formula, system, method, remark, Maxwellian EII rate coefficient at kT_e = 2 eV [m³/s], Maxwellian EII rate coefficient at kT_e = 3 eV [m³/s], Maxwellian EII rate coefficient at kT_e = 5 eV [m³/s], Maxwellian EII rate coefficient at kT_e = 10 eV [m³/s]
gaseous SbI, name: antimony monoiodide, binary-encounter-Bethe (BEB) theory on Hartree-Fock orbitals with an ωB97M-V threshold, not checked against measurements, 1e-15, 5.9e-15, 2.8e-14, 1.1e-13
gaseous ScHEt2, name: diethylhydridoscandium, binary-encounter-Bethe (BEB) theory on Hartree-Fock orbitals with an ωB97M-V threshold, not checked against measurements; Hartree-Fock's electronic state may differ from DFT's, 6.6e-16, 4.4e-15, 2.5e-14, 1.2e-13